At the DFT (r2SCAN) level, Ni₂CoRu₃ (Pmmm) shows a magnetic moment per atom of 0.52 μB per atom.

According to hybrid DFT (HSE06), ZnRh₂Cu (I4̄m2) (keeping the IrRh₂Zn lattice) has a magnetic moment per atom of 0.32 μB per atom.

At the hybrid DFT (HSE06) level, Co3Pt (Pm-3m) shows a magnetic moment per atom of 1.62 μB per atom.

According to DFT-LDA, Au₂V (Immm) (remark: not the ground state) has a magnetic moment per atom of 0.48 μB per atom.

According to DFT (r2SCAN), inverse Heusler Mn2FeAl (F-43m) (on the lattice of Mn2FeGa) has a magnetic moment per atom of 1.86 μB per atom.

At the DFT (PBEsol) level, In₂CoSc₃ (P4/mmm) (under biaxial strain of +2.4% in the (110) plane) shows a magnetic moment per atom of 0.05 μB per atom.

At the MS-B86bl level, RhPrSi (P4/nmm) (remark: 4f moments left out) shows a magnetic moment per atom of 0.05 μB per atom.

According to hybrid DFT (HSE06), AgNi₃N (Pm3̄m) (ε_biax = +3% in the (001) plane, all other strains zero) has a magnetic moment per atom of 0.28 μB per atom.

At the PBEsol+SOC level, Ga₃Co₄Mn (R3̄m) shows a magnetic moment per atom of 0.57 μB per atom.

In the lab, PtNi (disordered, Fm-3m) shows a saturation moment per atom of 0.25 μB (disordered, vibrating sample magnetometer). At the DFT (r2SCAN) level, CuAu-type PtNi shows a magnetic moment per atom of 0.65 μB per atom.

According to ωB97X, SrVZnF6 (P312) has a magnetic moment per atom of 0.33 μB per atom.

At the DFT (PBEsol) level, NbFeO₄ (Pnc2) (keeping the ScNbO₄ lattice) shows a magnetic moment per atom of 0.83 μB per atom.